DFT results

compound, system, theory, remark, result
densified amorphous SiO2, "reaction Si-O + NH3 → Si-NH2 + H-O of one molecule with one Si-O bond, at one 1.61 Å bond picked as typical, with the attacked Si bonded to 4 O, and the leaving O to 2 Si at an angle of 148° to the bond", PBE0-D3(BJ) on r²SCAN+rVV10 geometries, the glass is a bond-switching model, calculated gamma-point energy gap of the simulation cell before exposure to the molecule 8.19 eV; calculated HOMO–LUMO gap of the reactant-complex cell at Γ 6.25 eV; calculated Γ-point band gap of the product supercell 7.67 eV
clean (001)-oriented monoclinic HfO2 surface, "surface Hf atom (bonded to 5 O, and to F of the adsorbate; 0.9 Å below the adsorbate-free surface's top heavy atom; one of 2 alike) beside reacted F2 (split into 2 × F (on Hf)), coverage 0.95 per nm²", PBEsol ΔSCF on r²SCAN+rVV10 geometries, "its lab check passed, but had no case like this; the surface is metastable, as it has a lower form; its calibration, in a metal, may not carry over; other products may be lower; less sure for a transition metal in a compound", "Hf 4f7/2 binding energy (referenced to the vacuum level of the adsorbate-free surface, calibrated to one measured line) 22.12 eV"